Computed values

monoclinic Mg₂Si₂P₃Bi [C2] by r2SCAN -> mean bond length at the Si site for 3-fold coordination 2.272 angstrom